Computed values

Formula  Symmetry  Functional  Formation enthalpy [eV/atom]
Zr2Mn4Fe3C3  C2/c  DFT-r2SCAN  -0.23
Sc2Ni2Ga  Immm  DFT-r2SCAN  -0.62
HfRh₆Sn  P4/mmm, tetragonal  DFT-r2SCAN  -0.53
CrVCl₄  C2/c, monoclinic  r²SCAN+U  -1.48
RhCmO₃  Pnma, orthorhombic  DFT-r2SCAN  -2.27
La₂Rh₃PdSi₄  P-4m2, tetragonal  DFT-r2SCAN  -1.02
AgZnF₅  P2₁/c, monoclinic  DFT-r2SCAN  -1.72
CsBaAsS₄  Pnma, orthorhombic  r²SCAN+rVV10  -1.28
KLa₂CuS₄  Cmcm, orthorhombic  r²SCAN+rVV10  -1.95
Ba₂MgSn₇  P-4m2, tetragonal  DFT-r2SCAN  -0.35
La₃Mg₂In  P4/mmm, tetragonal  DFT-r2SCAN  -0.29
CsRbAgP  Ama2  r²SCAN+rVV10  -0.42
CsCd₃Br₇  C2/m, monoclinic  r²SCAN+rVV10  -1.18
K4Ru2H7P4O18  P21/c  DFT-r2SCAN  -1.86
CeCoFe₂O₆  Pnn2, orthorhombic  r²SCAN+U  -2.06
Sc₃MgZn  Cmcm, orthorhombic  DFT-r2SCAN  -0.14